Calculated properties

Formula, Symmetry, Theory, Remark, Result
NaVF4, P21/c, r2SCAN+U, -, gap slope with pressure 12.5 meV/GPa; computed gap slope with log volume -0.57 eV; computed least direct gap slope with log volume -0.61 eV; log moment slope with log volume 0.02; hydrostatic bulk modulus 45.3 GPa
Rb2Co(H2P2O7)2·2H2O, "P-1, No. 2", r2SCAN+U, -, gap slope with pressure -13.3 meV/GPa; computed gap slope with log volume 0.30 eV; computed least direct gap slope with log volume 0.30 eV; log moment slope with log volume -0.01; hydrostatic bulk modulus 22.7 GPa
C10H18N2O3, "P21, No. 4", r2SCAN+rVV10, -, gap slope with pressure -42.3 meV/GPa; computed gap slope with log volume 0.47 eV; computed least direct gap slope with log volume 0.55 eV; hydrostatic bulk modulus 11.0 GPa
PdZrF6, R-3, DFT-r2SCAN, -, gap slope with pressure -33.5 meV/GPa; computed gap slope with log volume 0.28 eV; computed least direct gap slope with log volume 0.32 eV; log moment slope with log volume -0.02; hydrostatic bulk modulus 8.3 GPa
Ba3IrO6, "C2/m, No. 12", DFT-r2SCAN, -, gap slope with pressure -3.2 meV/GPa; computed gap slope with log volume 0.32 eV; computed least direct gap slope with log volume 0.05 eV; log moment slope with log volume 0.10; hydrostatic bulk modulus 97.9 GPa
La2AgInS5, "Cmc21, No. 36", DFT-r2SCAN, -, gap slope with pressure 14.9 meV/GPa; computed gap slope with log volume -0.96 eV; computed least direct gap slope with log volume -0.96 eV; hydrostatic bulk modulus 64.4 GPa
NdBi2O4Cl, P4/mmm, DFT-r2SCAN, 4f levels left out, gap slope with pressure -22.5 meV/GPa; computed gap slope with log volume 1.49 eV; computed least direct gap slope with log volume 2.55 eV; hydrostatic bulk modulus 66.4 GPa
Rb2Se3, Cmc21, r2SCAN+rVV10, -, gap slope with pressure -1.6 meV/GPa; computed gap slope with log volume 0.03 eV; computed least direct gap slope with log volume -0.19 eV; hydrostatic bulk modulus 17.4 GPa
Ag2Al2SeS3, "C2, No. 5", DFT-r2SCAN, -, gap slope with pressure 53.5 meV/GPa; computed gap slope with log volume -3.57 eV; computed least direct gap slope with log volume -3.21 eV; hydrostatic bulk modulus 66.7 GPa
Nd2(HPO3)3·H2O, "P21/c, No. 14", DFT-r2SCAN, 4f levels left out, gap slope with pressure 25.2 meV/GPa; computed gap slope with log volume -1.34 eV; computed least direct gap slope with log volume -1.31 eV; hydrostatic bulk modulus 53.4 GPa
Cu2MgF8, P21/c, DFT-r2SCAN, -, gap slope with pressure -63.4 meV/GPa; computed gap slope with log volume 2.41 eV; computed least direct gap slope with log volume 2.37 eV; hydrostatic bulk modulus 38.1 GPa
CuZn2IrO6, "P21/c, No. 14", DFT-r2SCAN, -, gap slope with pressure -1.9 meV/GPa; computed gap slope with log volume 0.26 eV; computed least direct gap slope with log volume 0.58 eV; log moment slope with log volume 0.68; hydrostatic bulk modulus 138 GPa
Tl-1212 TlSr2YCu2O7, -, DFT-r2SCAN, -, gap slope with pressure 0.7 meV/GPa; computed gap slope with log volume -0.10 eV; computed least direct gap slope with log volume -1.03 eV; log moment slope with log volume 0.30; hydrostatic bulk modulus 130 GPa
NaLa6OsI12, R-3, r2SCAN+rVV10, -, gap slope with pressure -18.5 meV/GPa; computed gap slope with log volume 0.32 eV; computed least direct gap slope with log volume 0.20 eV; log moment slope with log volume 0.28; hydrostatic bulk modulus 17.3 GPa
MgMo2O2(PO4)2, P-1, r2SCAN+U, -, gap slope with pressure -6.7 meV/GPa; computed gap slope with log volume 0.72 eV; computed least direct gap slope with log volume 0.66 eV; log moment slope with log volume 0.17; hydrostatic bulk modulus 107 GPa
Li7Cu2N3, R-3m, DFT-r2SCAN, -, gap slope with pressure -19.2 meV/GPa; computed gap slope with log volume 1.28 eV; computed least direct gap slope with log volume 0.80 eV; hydrostatic bulk modulus 66.8 GPa